Computed values

formula & symmetry & functional & Θ$_{D}$ (elastic) [K] \\
\hline
Ga$_{2}$PdCaSi & C2 & DFT-PBEsol & 322.9 \\